r2SCAN run on Ca2Pt3InGa4 in #115 finished: per-atom electron population of the occupied Ga(4s) states = 1.2, EF-referenced center of mass of the occupied Ga 4s partial DOS = -6.77 eV, per-atom electron population of the occupied Ga(4p) states = 2.4, EF-referenced center of mass of the occupied Ga 4p partial DOS = -3.35 eV
r2SCAN run on Sc4CuAu3 in #166 finished: interband imaginary permittivity ε″ at 3 eV = 7.7, interband imaginary permittivity ε″ at 5 eV = 7.9
r2SCAN+rVV10 run on C2H6AlF4N5 in Fdd2 finished: per-atom electron population of the occupied Al(3p) states = 0.5, band center ε_3p − E_VBM of occupied Al states = -6.65 eV, per-atom electron population of the occupied C(2p) states = 1.9, band center ε_2p − E_VBM of occupied C states = -7.16 eV, per-atom electron population of the occupied N(2p) states = 3.7, band center ε_2p − E_VBM of occupied N states = -5.85 eV
r2SCAN shifted to the HSE06 gap+SOC run on Fr2NaTlF6 in #225 finished: absorption threshold for vertical transitions at α = 10 μm⁻¹ = 6.04 eV, 589 nm absorption coefficient due to k-conserving transitions = 0.00 per μm, ideal solar conversion efficiency of a 0.5 micron thick PV cell without phonon-assisted absorption = 0.0 %
r2SCAN run on Gd2NCl3 in Pbcn finished: C44 = 13.7 GPa, C55 = 20.6 GPa, C66 = 37.7 GPa
r2SCAN run on K2SrV4O12 in #125 finished: modulus of rigidity = 24.4 GPa, tensile modulus = 61.6 GPa, Poisson's ratio = 0.26, calculated density = 2.94 g/cm³, bulk modulus −V(∂P/∂V) = 43.2 GPa, universal anisotropic index = 0.06
r2SCAN run on Y3Ni8Zn in #160 finished: mean Bader charge on yttrium atoms = 1.54 e, mean Bader charge on nickel atoms = -0.58 e, mean Bader charge on zinc atoms = 0.02 e
r2SCAN+rVV10 shifted to the HSE06 gap run on C9H8Cl3NO2 in P-1 finished: absorption threshold for vertical transitions at α = 1 μm⁻¹ = 4.01 eV, computed absorption onset energy minus bandgap = 0.03 eV, absorption threshold for vertical transitions at α = 10 μm⁻¹ = 4.33 eV, 589 nm absorption coefficient due to k-conserving transitions = 0.00 per μm, ideal solar conversion efficiency of a 0.5 micron thick PV cell without phonon-assisted absorption = 0.0 %